DFT results

When InLa2Pt2 (1 0 0) (P4/mbm) (7.8 Å thick film) is calculated with DFT-PBEsol (remark: doubtful), the mean density of states in a window of roughly ±0.2 eV centred on EF is 0.677 states/eV per atom. When Cd2CsORbSe2 (P-1) is calculated with DFT-HSE06, the ρ is 5.037 g/cm3, the average nearest-neighbor distance is 2.556 Å, the lattice parameter a is 7.038 Å, the b is 7.715 Å, the lattice parameter c is 8.712 Å and the Cs–neighbour distance averaged over the 2 closest atoms is 3.183 Å.